Computed values

According to r²SCAN, SrPtO3 in R-3 has an electron effective mass of 3.44 m_e.